Al3PTe2 (I4/mmm); HSE06 (remark: doubtful: it relaxed to a cell whose proportions differ from the given one's by over 8%); lowest optical phonon at the zone centre (negative if imaginary): 35.86 cm⁻¹
Nb-Ag-Ni compound NbAgNi4 (F-43m); PET-OMat-S (machine-learned potential); lowest optical phonon at the zone centre (negative if imaginary): 97.29 cm⁻¹
InGaPAs (Pmc21); r2SCAN; lowest optical phonon at the zone centre (negative if imaginary): 54.51 cm⁻¹; mean lattice thermal conductivity at 300 K: 25.67 W/(m K); mean lattice thermal conductivity at 300 K with a single isotope of each element: 25.89 W/(m K)
V-Mo-Cu compound V2MoCu (Fm-3m); SG4; lowest optical phonon at the zone centre (negative if imaginary): 182.4 cm⁻¹
BaSnS3 (C2/m); HSE06; lowest optical phonon at the zone centre (negative if imaginary): 35.21 cm⁻¹
Li2GeSe2Te (Imm2); PBEsol; lowest optical phonon at the zone centre (negative if imaginary): 48.48 cm⁻¹
Zn3HgS3Te (R3m), -1.6% uniaxial strain along [1-100]; r2SCAN (remark: doubtful: the cells may differ in a second way, such as a distortion that only some of them made, so their differences needn't come from the stated change); lowest optical phonon at the zone centre (negative if imaginary): 15.96 cm⁻¹
Hf2SiC (P63/mmc), on the lattice of Hf2SiN; PBEsol; lowest optical phonon at the zone centre (negative if imaginary): 69.29 cm⁻¹